Compound & Symmetry & System & Theory & Electron affinity χ [eV] & observed \\
\hline
RbICl & P-1 & (100) surface, 9.1 Å film & HSE06 hybrid DFT & 3.10 & - \\
rhombohedral cadmium sulphide(11$\bar{2}$0) & R3m & 8.2-Å-thick slab & TASK & 3.15 & CdS (P63mc): electron affinity = 4.5 eV \\
rhombohedral ordered InP$_{0.25}$Sb$_{0.75}$(11$\bar{2}$0) & R3m & 4.5-Å-thick slab & HSE06 hybrid DFT & 3.50 & - \\
hexagonal CmCl$_{3}$(0001) & P6$_{3}$/m & 8.2-Å-thick slab & HISS & 2.20 & - \\
cesium potassium iodide Cs$_{2}$KI$_{3}$ & - & film, in (11$\bar{2}$0) orientation,, roughly 10 Å in thickness, a {110} face of the cubic parent, outermost cesium substituted with rubidium & SG4 & 1.64 & - \\
monoclinic CuGeSiP$_{3}$(010) & Cm & 3.7-Å-thick slab & HSE06 hybrid DFT & 4.22 & - \\
monoclinic vanadium tin sulfide VSnS$_{4}$(001) & P2$_{1}$/c & 6.2-Å-thick slab & DFT (PBEsol) & 4.68 & - \\
PbI2 & P3m1 & sheet, 4 layers & rVV10 & 4.13 & - \\